Computed values

| formula | symmetry | system | functional | remark | result |
|---|---|---|---|---|---|
| molybdenum on the Ni sublattice at the Σ3 (111)[1-10] symmetric tilt grain boundary in NiAl with the CsCl structure | - | segregant areal density 7.04 nm^-2 | r²SCAN | - | shortest Mo-Al distance 2.61 Å; shortest Mo-Ni distance 2.73 Å; Bader charge of the Mo solute -1.22 e; expansion normal to the boundary, relative to the clean one 0.29 Å |
| one He atom on free-standing pristine monolayer 1H-MoTe2 | - | at the transition state for passing through | r2SCAN+rVV10 | - | largest displacement of an atom of the sheet 0.23 Å; deformation energy of the sheet 0.67 eV; net spin moment 0.00 μB; size of the largest atomic moment that opposes the main one (in its PAW sphere) 0.57 μB; size of the largest atomic moment (in its PAW sphere) 0.57 μB |
| hydroxylated h-La2O3(0001) with 10.0 OH nm⁻² | - | surface O atom (bonded to H and 2 La, and to Al of the adsorbate; donating an H bond to O; 0.2 Å above the adsorbate-free surface's top heavy atom) beside the adsorbed product of the step O-H* + AlEt3 → O-AlEt2* + C2H6, adsorbed at an areal density of 0.83/nm² | r2SCAN on r2SCAN+rVV10 geometries | one of several forms of this termination; the surface is metastable, as it has a lower form; the product may have lower forms; a little less sure, as it converged slowly | Bader charge of O (with the core hole, counting its charge) -0.91 e |
| O substituting for N at the 180° domain wall on (11-20) in wurtzite GaN | - | armchair IDB, q = +1, 1 defect per 114 Å² of wall, rigid planar wall motion | r2SCAN+rVV10 | not checked against measurements; uncorrected for its images' field, which can attract the wall | barrier for the wall to step through the defect (easier direction) 2.112 eV; barrier for the wall to step through the defect (harder direction) 2.112 eV; highest overall climb for the wall to pass the defect (easier direction) 2.431 eV; highest overall climb for the wall to pass the defect (harder direction) 2.431 eV |
| gaseous Se(NHMe)(NEtMe) | - | name: (ethylmethylamido)(methylamido)selenium | r2SCAN-D4//ωB97X-D3(BJ) | not checked against measurements; the ion is at best metastable | adiabatic ionization energy 6.95 eV; adiabatic electron affinity (the anion is in loosely held pieces) 0.03 eV; anion vertical detachment energy (the anion is in loosely held pieces) 2.04 eV |
| alpha-Al2O3 | R-3c | F on O's site next to Y on Al's site, charge -1, atom: F with 1 Al at 1.72 Å and 1 Y at 2.14 Å, part of the defect | r2SCAN ΔSCF | such values missed their lab check, which had only other elements | core-level F 1s binding-energy shift (relative to F on O's site at charge +1) -3.68 eV; initial-state part of the F 1s shift (relative to F on O's site at charge +1) -3.58 eV; final-state (screening) part of the F 1s shift (relative to F on O's site at charge +1) -0.10 eV |
| Aurivillius-phase strontium bismuth tantalate | Cmc21 | Cd dopant on a Ta site (Cd(Ta)) | r²SCAN | - | Bader charge of the Cd atom (defect charge +1) 1.35 e; Bader charge of the Cd atom (defect charge 0) 1.39 e; Bader charge of the Cd atom (defect charge -3) 1.35 e |
| anatase titanium dioxide | - | Al dopant on a Ti site complexed with H in an interstitial position (Al(Ti)–H(i)), charge +1, spin 1/2, about Cs symmetry, nucleus: H with 1 O at 0.98 Å, part of the defect, 3.83 Å from the atom with the most spin | HSE06 | a lower, rearranged state exists | principal ¹H hyperfine value (smallest in size) -1.41 MHz; principal ¹H hyperfine value (middle in size) -1.82 MHz; principal ¹H hyperfine value (largest in size) 2.00 MHz |
| wurtzite-type BeO | - | stress-free, lowest unconstrained path found for polarization reversal in 48 formula units | r2SCAN+rVV10 | - | volume per cation site (at the transition state) 13.93 Å³; c/a ratio (at the transition state) 1.649; computed band gap (at the transition state) 8.0 eV |
| [Cu(C7H6N2)(H2O)5]²⁺/[Cu(C7H6N2)(H2O)2]⁺ + 3 H2O couple in water | - | ligand, in any protonation state: benzimidazole | ωB97M-V/SMD//B3LYP-D4 with no outer waters and a literature proton hydration energy | this method missed its lab check; the method's mean absolute error on like measurements is 0.49 V | standard reduction potential vs SHE 0.86 V |
| *CH3CH2C → *CH3CHC + *H over Ir(100) | - | - | rev-vdW-DF2 | - | C-H distance in the transition state (breaking bond) 1.53 Å; magnitude of the transition state's imaginary frequency (rigid slab) 727 cm-1; net Bader charge on the adsorbate in the transition state -0.27 e; zero-point correction to the forward barrier -0.15 eV |
| Ni2Al3 | P-3m1 | free-standing 0.61 nm diameter [10-10] nanowire, 15 atoms per repeat, as Al9Ni6 | PBEsol on rescaled r2SCAN geometries | not checked against measurements | excess energy over the bulk crystal (0 K) 1.169 eV/atom; excess energy per nominal surface area (0 K) 2.12 J/m² |
| Ta2N (ditantalum nitride) | P-31m | vacancy-mediated migration of Na, substitutional on the Ta site, paired with V_Ta | PBEsol on r2SCAN geometries | not checked against measurements; activation energies built on it missed their lab check | migration barrier (within the (001) plane) 4.16 eV; upper bound on the migration barrier (in all three dimensions) 4.58 eV; top of the highest hop in which the guest moves (above the lowest guest-vacancy pair) 1.65 eV |
| cation-deficient wurtzite ZnO with 6.25% of cation sites vacant to compensate Al on 12.5% of cation sites | - | fully relaxed, one Zn39Al6O48 SQS, lowest unconstrained polarization switching pathway found for 48 f.u. | r2SCAN+rVV10 | not checked against measurements | switching barrier 36.6 meV per formula unit |
| gaseous AsCl | - | name: arsenic monochloride | binary-encounter-Bethe (BEB) theory on G0W0 levels//ωB97X-D3(BJ) | not checked against measurements | electron energy at the peak of the ionization cross section 60 eV |
| single N atom inserted into amorphous Ta50Si20N30 | - | in one cell, at the most stable site, with nearby atoms Si 1.72, Ta 2.03, Ta 2.15, Ta 2.16 Å away, without zero-point energy | PBEsol on rescaled r2SCAN geometries | not checked against measurements; a learned potential made the glass | solution energy at the most stable site (per atom, from N2 gas) -1.10 eV |
| amorphous In-Ga oxide (In:Ga = 1:5) | - | Ga atom (bonded to 4 O; 2.83 Å from the defect) at interstitial H (charge -1; as a hydroxyl; nearest metals Ga at 2.3 Å, Ga at 2.6 Å, In at 2.7 Å, Ga at 2.8 Å and Ga at 3.1 Å) | HSE06 on r2SCAN geometries | such values missed their lab check; a learned potential made the glass; metals trap two of the electrons, and in HSE06 such forms are almost never as stable as charge +1 | quadrupole coupling C_Q of ⁷¹Ga 7.4 MHz |
| HfO2/SiO2 gate stack on Si0.5Ge0.5(001) biaxially strained to Si | - | Si dangling bond (backed by one Ge, one O and one Si) with added Cl (charge 0; 0.2 Å into the Si0.5Ge0.5 from the Si0.5Ge0.5/SiO2 interface at the channel's upper face; nearest its centre are Cl at 1.0 Å, Si at 1.0 Å and O at 2.3 Å) in a stack | PBEsol on HSE06 geometries | atoms' shifts narrowly missed their lab check; one small model of the interface; the alloy is an ordered stand-in | initial-state Si 2p binding-energy shift caused by the defect (one atom 1.0 Å from the defect's centre) 0.70 eV; initial-state O 1s binding-energy shift caused by the defect (one atom 2.3 Å from the defect's centre) 0.19 eV; initial-state Ge 2p binding-energy shift caused by the defect (one atom 2.7 Å from the defect's centre) 0.01 eV; initial-state Si 2p binding-energy shift caused by the defect (one atom 2.8 Å from the defect's centre) 0.03 eV; initial-state O 1s binding-energy shift caused by the defect (one atom 3.0 Å from the defect's centre) -0.07 eV; initial-state O 1s binding-energy shift caused by the defect (one atom 3.2 Å from the defect's centre) -0.08 eV |
| clean (0001) surface of cobalt | - | surface Co atom (bonded to H and 9 Co; level with the adsorbate-free surface's top heavy atom; one of 2 alike) beside the adsorbed product of the step AlHMe2 → AlMe2* + H*, adsorbed at an areal density of 1.19/nm² | PBEsol ΔSCF on r2SCAN+rVV10 geometries | its lab check passed, but had no case like this; the product may have lower forms; about the mean of a spin-split line | core-level Co 2p3/2 binding-energy shift (relative to the substrate's own line) -0.16 eV |
| amorphous Ga-Zn oxide (Ga:Zn = 1:1) | - | Zn atom (bonded to 4 O; 2.50 Å from the defect) at an O vacancy holding two H (charge 0; as two H on metals; the missing O was bonded to 2 Ga and 1 Zn; nearest metals Ga at 1.8 Å, Zn at 2.0 Å, Zn at 3.0 Å, Zn at 3.1 Å and Ga at 3.2 Å) | r²SCAN | such values missed their lab check; a learned potential made the glass; includes a lasting rearrangement of the glass | quadrupole coupling C_Q of ⁶⁷Zn 16.7 MHz; field-gradient asymmetry η 0.85 |
| B1 magnesium oxide | - | Ga dopant on a Mg site complexed with a missing Mg atom (Ga(Mg)–v(Mg)), charge +1, spin 1, about C2v symmetry, nucleus: Mg with 6 O at 2.06 to 2.14 Å, 2.14 Å from the atom with the most spin, mean of 4 alike | DD-PBE0 on HSE06 geometries | - | quadrupole coupling eQVzz/h of ²⁵Mg 2.88 MHz; net spin on the atom (in its Voronoi cell) -0.005 electrons |
| a-InGaZnO (In:Ga:Zn = 1:4:1) | - | Ga atom (bonded to 4 O; 3.73 Å from the defect) at an O vacancy (charge +2; the missing O was bonded to 1 In, 2 Ga and 1 Zn; nearest metals Ga at 1.9 Å, Zn at 2.2 Å, In at 2.3 Å, Ga at 2.4 Å and Ga at 3.5 Å) | r²SCAN | not checked against measurements; a learned potential made the glass; includes a lasting rearrangement of the glass; without the cell's charged background, about 0.2 eV higher per unit of positive charge; with the core hole its sign may differ | initial-state Ga 1s binding-energy shift (relative to its element's mean in the defect-free film) 0.67 eV; initial-state Ga 1s binding-energy shift (relative to the same atom without the defect) 0.12 eV |
| hydroxylated β-Ga2O3(010), with 5.8 terminal OH and 5.8 bridging OH per nm² | - | surface Ga atom (bonded to 5 O, and to Cl of the adsorbate; 1.8 Å below the adsorbate-free surface's top heavy atom) beside reacted SiMe3Cl (split into C3H9Si (on O) and Cl (on Ga)), coverage 0.73 per nm² | r2SCAN ΔSCF on r2SCAN+rVV10 geometries | its lab check passed, but had no case like this; its calibration, in a metal, may not carry over; other products may be lower | core-level Ga 2p3/2 binding energy (from the vacuum level of the adsorbate-free surface, calibrated to one measured line) 1122.52 eV |
| extra F atom at an interstitial site near the amorphous Al2O3/amorphous InGaZn4O7 interface | - | 0.9 Å into the amorphous Al2O3 from interface 1, bonded to 1 Al + 1 Ga + 1 Zn at charge -1 | HSE06 | one site in one model | net spin moment (charge state -1) 0.00 μB; length of the F atom's shortest bond, to Ga (charge state -1) 1.901 Å; intrinsic atomic orbital (IAO) charge of the F atom (charge state -1) -0.53 e |
| a-HfO2 surface at a coverage of 6.7 OH/nm² | - | band of the O-H stretch of OH bonded to Hf (one mode per cell) at the reacting site before the step O-H* + HfCl4 → O-HfCl3* + HCl, 1.2 nm² surface cell | rev-vdW-DF2 | such values missed their lab check in r2SCAN+rVV10; one small patch, and a learned potential made the glass | harmonic wavenumber 3722 cm-1 |
| the second transition state in the aqueous oxidation of the Al-As bond of Al(OH)2(H2O)-AsH2 (a cluster model of AlAs) by H2O2 | - | 3 further explicit waters, etchant at 1 mol/L, multistep oxidation; at this point: 2 H transfers | ωB97M-V/SMD//B3LYP-D4 | - | Al-As Wiberg bond order (bond to the leaving group) 0.81; intrinsic atomic orbital charge on the central Al 1.30 e; intrinsic atomic orbital charge on the leaving As -0.29 e |
| SiHCl2 adsorbed on Si-terminated NbSi2(10-12) precovered with 13.7 Si per nm² | - | 1.53 nm² cell | RPBE//rev-vdW-DF2 | the same calculation in rev-vdW-DF2 missed its lab check on clean surfaces; the surface itself rearranges; the layer has a lower arrangement that the search missed | formation energy (against HCl(g), SiH4(g) and H2(g)) -1.84 eV; change in adsorption energy from the clean surface (positive if weaker) -0.29 eV |
| amorphous gallium zinc oxide with an atomic Ga:Zn ratio of 1:5 | - | O atom (neighbours Ga at 1.85 Å (which has 4 O), Zn at 1.94 Å (4 O), Zn at 1.99 Å (4 O); 2.36 Å from the defect) at an O vacancy (charge +2; the missing O was bonded to 1 Ga and 2 Zn; nearest metals Zn at 2.0 Å, Zn at 2.7 Å, Ga at 2.7 Å, Zn at 2.8 Å and Zn at 3.0 Å) | LAK on r2SCAN geometries | such values missed their lab check; a learned potential made the glass; includes a lasting rearrangement of the glass | quadrupole coupling C_Q of ¹⁷O 5.18 MHz; field-gradient asymmetry η 0.46 |
| wurtzite zinc oxide | P63mc | N dopant on an O site complexed with H in an interstitial position (N(O)–H(i)), spin state with total moment 1 μB for defect charge +1 and 0 μB for defect charge 0, metastable form of the defect at charge 0 | DD-r2SCAN + one-dimensional multiphonon theory with HSE06 coupling | the carrier changes its orbital on the way; one vibration describes it poorly; from an extrapolated curve; near or past the s-wave limit, so it only shows fast capture; such values missed their lab check badly, and real capture can be far faster | direct multiphonon capture cross-section at 300 K (hole capture at charge 0) 8.2e-14 cm² |
| rock salt Al0.67Sc0.33N with Si on 8.33% of the cation sites and C on 8.33% of the anion sites | - | stress-free, one quasi-random Al28Sc16Si4C4N44 cell | r2SCAN+rVV10 | - | volume per cation site 18.95 Å³ |
| Ti/Ru(0001) (single adatom, B step, triangular microfacet) | - | - | PBEsol | - | energy at the step's foot relative to the terrace -0.575 eV |
| gaseous As(SH)3 | - | name: tris(sulfanyl)arsine | G0W0@ωB97X-D3(BJ)//ωB97X-D3(BJ) | not checked against measurements | binding energy of occupied level 8 (counted from the highest, with levels of like energy grouped) 22.5 eV; binding energy of occupied level 9 (counted from the highest, with levels of like energy grouped) 24.2 eV |